DFT results

Q: What does DFT (r2SCAN) give for InSi3N5 (Imm2)?
A: The calculated least direct gap is 2.93 eV.

Task: estimate the r²SCAN+U result for FeZn<sub>3</sub>O<sub>4</sub> (#29).
Answer: calculated least direct gap 0.27 eV

Task: estimate the DFT (r2SCAN) result for Cu<sub>2</sub>KCl<sub>4</sub>F (#14).
Answer: calculated least direct gap 1.18 eV

Task: estimate the r²SCAN+rVV10 result for MgZrSe3 (I41/amd).
Answer: calculated least direct gap 1.19 eV

Task: estimate the HSE06+D3 result for ZnGaCN<sub>3</sub> (#113).
Answer: calculated least direct gap 3.41 eV and density 4.34 g/cm³

Q: What does hybrid DFT (HSE06) give for Co<sub>2</sub>MnO<sub>6</sub>H (#31)?
A: The calculated least direct gap is 0.59 eV.

Q: What does hybrid DFT (HSE06) give for Mn<sub>2</sub>MgTe<sub>3</sub> (#129)?
A: The calculated least direct gap is 1.13 eV and the calculated band gap with spin-orbit coupling is 0.54 eV.

Task: estimate the hybrid DFT (HSE06) result for Ca2Al2O5 (Ima2).
Answer: calculated least direct gap 5.30 eV